DFT results

low-density amorphous structure of InGaZnO₄ at 4.75 grams per cubic centimetre, Ga atom (bonded to 4 O; to 5 O without the defect; 3.23 Å from the defect) at two interstitial H from a split H2 (charge 0; as one H on metal and a hydroxyl; the metals nearest to either H are Zn at 1.6 Å, Ga at 2.5 Å, Zn at 2.5 Å, Ga at 3.2 Å and In at 3.7 Å) by LAK on r²SCAN geometries (remark: such values missed their lab check; a learned potential made the glass) -> nuclear quadrupole coupling constant C_Q of ⁷¹Ga -27.5 MHz